Simulation summary

[DFT (LDA)] CoTiSi (P-62m), Li substituting for Co, 1-in-9 replacement (remark: doubtful: it includes the strain energy of another functional's geometry): substitutional energy = 1.36 eV
[DFT-PBEsol] Ti2NbHf2C5 (R-3m), neutral Ti vacancy defect, relative to the pure elements, supercell of 40 atoms: formation enthalpy = 8.44 eV
[DFT-HSE06] D019 SnTi3, Pt substituting for Sn, 1-in-6 replacement: density of states within about 0.4 eV of the Fermi energy = 0.705 states/eV per atom
[r²SCAN+D3(BJ)] ZrTeSe4 (C2/m), 2D sheet, layer count 1: ionization potential (IP) = 5.84 eV
[PBEsol+DMFT] NiLaO3 (R-3c): largest long-lived d-shell local moment in the paramagnetic state = 0.574 μ_B, largest instantaneous d-electron local moment = 1.357 μ_B, quasiparticle mass renormalisation = 2.700
[DFT-HSE06] B2 ThSb, (110) surface plane, 13.5 Å thick: density of states within about 0.2 eV of the Fermi energy = 0.793 states/eV per atom
[DFT-HSE06] Ga2CrS4 (P-3m1), 2D sheet, layer count 1: net spin moment = 0.57 μB/atom
[TASK] Al5P2As2Sb (R3m), (11-20) surface plane, 4.0 Å thick: electron affinity χ = 3.10 eV
[DFT-r2SCAN] Mo5WN6 (R32), neutral W vacancy defect, 48 atoms/cell: average displacement of first-nearest-neighbor atoms away from the defect site = 0.079 Å, largest atomic shift in the host crystal = 0.132 Å
[PET-OMat-S (machine-learned potential)] Ru2CaBa3O8Cl (Cm), middle dopant–dopant configuration: E_int of the pair (< 0 for attraction) = 0.101 eV
[DFT (LDA)] Ag8SbAsP (C2): density of states within about 0.4 eV of the Fermi energy = 0.250 states/eV per atom
[r²SCAN+D4+SOC] Ag2RbCs3P2 (Pm), neutral P vacancy defect (9-fold site), relative to the pure elements, supercell of 32 atoms (remark: doubtful): formation enthalpy = 3.07 eV
[HISS+SOC] GaInAs2, slab cut parallel to the (110) plane, approximately 8 Å thick, with Sb on the outermost As sites: ionization potential (IP) = 4.95 eV
[DFT-HSE06] TiNb2 (I4/mmm), Zr substituting for Ti, 1 in 9 (remark: doubtful: the cell isn't fully relaxed): substitutional energy = -0.17 eV
[GAM] Al3Ti2Hf2 (Cmmm), Sc substituting for Hf, 1-in-8 replacement: density of states within about 0.4 eV of the Fermi energy = 0.646 states/eV per atom
[r²SCAN+rVV10] Pb4SSe2Te (P4/mmm), (110) surface plane, 6.2 Å thick: E_surf = 0.24 J/m^2
[DFT (LDA)] Al2Te2BrI (Cm), Bi substituting for Te (site 1 of 2), 1-in-12 replacement: calculated largest energy gap near the Fermi level = 1.566 eV, calculated HOMO-LUMO energy gap ΔE_HL = 0.000 eV
[DFT-r2SCAN] Al2AgY (C2/m), neutral Y vacancy defect (16-fold site), relative to the pure elements, supercell of 36 atoms: formation enthalpy = 2.81 eV
[WC] tetragonal AlNaH4, (101) surface plane, 13.5 Å thick: calculated band gap = 4.62 eV
[DFT-PBEsol] GdP5 (P2_1/m), (001) surface plane, 15.5 Å thick: electron affinity χ = 4.74 eV
[DFT (LDA)] SnNiPdTi (F-43m), (110) surface plane, 4.4 Å thick (remark: doubtful: it includes the strain energy of another functional's geometry): E_surf = 1.54 J/m^2
[AM05] Al3RhSc3Si2 (P-62m), Sn substituting for Al, 1-in-9 replacement: density of states within about 0.4 eV of the Fermi energy = 0.392 states/eV per atom
[HISS] ReCl2Br2 (Immm), neutral Br self-interstitial, 30 atoms/cell: calculated largest energy gap near the Fermi level = 1.764 eV, calculated HOMO-LUMO energy gap ΔE_HL = 1.764 eV, net spin magnetic moment per cell = 1 μ_B, max. atomic spin moment m_s = 1.567 μ_B
[DFT-HSE06] Sc3As2S, slab cut parallel to the (10-10) plane, approx. thickness: 10 Å, orientation: {211} (parent cubic basis), substitution: In for outermost Sc: calculated band gap = 0.00 eV